First-principles data

potassium copper palladium fluoride K3CuPd2F9 (C2/m) by r2SCAN+U => convex hull distance ΔE_hull 16 meV per atom